DFT results

Within r2SCAN+rVV10//rev-vdW-DF2, *CH$_3$CHCH$_2$ → *CH$_2$CHCH$_2$ + *H over Mo(110) (remark: not checked against measurements) is found to have a reaction energy (each species adsorbed separately) of -0.79 eV.
The reaction SiH2Cl2(g) → SiHCl2* + H* (dissociative adsorption) at the two atoms of one dimer (bare Si and bare Si) on clean Si(001)-2×1, strained by −3.0% in its plane (2.22 nm² cell) was studied in RPBE//r2SCAN+rVV10 (remark: r2SCAN+rVV10 missed its lab check on barriers), where its activation barrier (from the adsorbed state) equals 0.25 eV, its transition-state energy (relative to the separated reactants) equals 0.44 eV, its reverse barrier equals 2.00 eV and its overall barrier (largest rise from any state to a later one) equals 0.44 eV.